DFT results

formula; space group; case; method; remark; result; experimental value
AuAlF5; P4/n, No. 85; -; HSE06+D3(BJ); doubtful: differences from other cells or methods may come from unequal k-meshes, smearings or other settings; density of states within about 0.4 eV of the Fermi level 0.087 states/eV per atom; -
SrHOBr; C2/m, No. 12; -; PBE0-1/3; -; calculated smallest direct gap 7.137 eV; -
CsPbInCl6; P312, No. 149; (0001)-plane biaxial strain: +0.75%; r²SCAN; -; volume 37 Å³ per atom; -
In3S4; Cmmm, No. 65; -3% strain applied along the [010] axis; BEEF-vdW; -; "density of states within about 0.2 eV of the Fermi level 0.148 states/eV per atom; uniaxial stress, positive in tension -3.002 GPa"; -
BaCu2Al; R-3m; -; vdW-DF3-opt2; -; "density of states within about 0.2 eV of the Fermi level 0.548 states/eV per atom; mean Fermi velocity 5.482 10⁵ m/s"; -
LaFCl2; P63/mmc, No. 194; (0001)-plane biaxial strain: +0.8%; rev-vdW-DF2; -; volume 24 Å³ per atom; -
Ni2BrCl3; P-1, No. 2; P-1 chemical order, 43% hetero-pairs; r²SCAN+rVV10; -; formation energy -0.7 eV per atom; -
Nb2Fe3Al; P4/mmm, No. 123; -; WC; -; volume 13 Å³ per atom; -
A15 Cr3Pt; Pm-3n, No. 223; (111)-plane biaxial strain: +1.5%; PET-OMat-S (machine-learned potential); -; "energy relative to the unstrained cell 1.333 meV/atom; mean in-plane stress, positive in tension 1.063 GPa"; -
Pb; I4/mmm; -; PET-MAD-S 1.6 (machine-learned potential); -; "elastic constant C11 40.16 GPa; elastic constant C12 48.45 GPa; elastic constant C13 39.57 GPa; elastic constant C33 56.24 GPa; elastic constant C44 9.40 GPa"; -
Mg3RhO6; R-3, No. 148; -; PBEsol+DMFT; -; "largest lasting moment of a d shell in the paramagnet 1.849 μB; largest instantaneous moment of a d shell 2.289 μB"; -
Cd5SSeTe3; Cm, No. 8; (001)-plane biaxial strain: +1.5%; r²SCAN; -; "energy relative to the unstrained cell 1.774 meV/atom; mean in-plane stress, positive in tension 0.661 GPa"; -
Al5PAs4; R-3m, No. 166; +3.6% strain along the [0001] axis, no transverse cell relaxation; vdW-DF-cx; -; density of states within about 0.2 eV of the Fermi level 0.353 states/eV per atom; -
AgCd2GaSe4; Cm, No. 8; (010)-plane biaxial strain: +1%; BLYP; -; "energy relative to the unstrained cell 1.117 meV/atom; mean in-plane stress, positive in tension 0.603 GPa"; -
Ga2PAs; Cm, No. 8; (010)-plane biaxial strain: +1%; GW (G₀W₀@r²SCAN); -; calculated smallest direct gap 2.010 eV; GaP0.5As0.5 (alloy, F-43m): smallest direct gap = 2.04 eV (polycrystal, 1e+17 carriers per cm³, 300 K, electroreflectance)
NbSnSe4; -; sheet, under an in-plane biaxial strain of +1%; r²SCAN+SOC; -; density of states within about 0.2 eV of the Fermi level 0.466 states/eV per atom; -